First-principles data

Bi2PtO4 in Cmce
functional: r2SCAN+D4
volume: 17 Å³/atom

SrMg2N2 in P-3m1
functional: SCAN
volume: 14 Å³/atom

Pr3RhTe4 in Cc
functional: r2SCAN+rVV10
volume: 29 Å³/atom

Ti8Ir4PtAu3Zn2 in Amm2, orthorhombic
functional: r2SCAN meta-GGA
volume: 16 Å³/atom

Ta-Fe-Co-Be compound Ta2FeCo5Be2 in P4/mbm, tetragonal
functional: r2SCAN meta-GGA
volume: 11 Å³/atom

W-Ir compound WIr7 in Fm-3m, cubic
functional: r2SCAN meta-GGA
volume: 14 Å³/atom

Mn3ZnGa4 in P4/mmm
functional: r2SCAN meta-GGA
volume: 14 Å³/atom

titanium molybdenum nitride (Ti9MoN10) in P4/m, tetragonal
functional: r2SCAN meta-GGA
volume: 10 Å³/atom

cesium lithium aluminum arsenide (CsLi2AlAs2) in Ibam, orthorhombic
functional: r2SCAN+rVV10
volume: 23 Å³/atom

lithium indium fluoride (LiInF4) in Pbcn, orthorhombic
functional: r2SCAN meta-GGA
volume: 14 Å³/atom

palladium lead silicide (PdPbSi) in P213, cubic
functional: r2SCAN meta-GGA
volume: 21 Å³/atom

cesium tantalum niobium sulfide (CsTa18Nb4S4) in P4/mmm, tetragonal
functional: r2SCAN meta-GGA
volume: 20 Å³/atom